Calculated properties

orthorhombic BaYAgSe₃ (Cmcm) by PET-OMAD-S (machine-learned potential) -> K_0 46 GPa